Simulation summary

Within PBEsol, BaZn2GeSi in #107 is found to have a mean atomic volume of 20 Å^3/atom.
Within PET-OMAD-S (machine-learned potential), SnPtO4 in #10 is found to have a mean atomic volume of 11 Å^3/atom.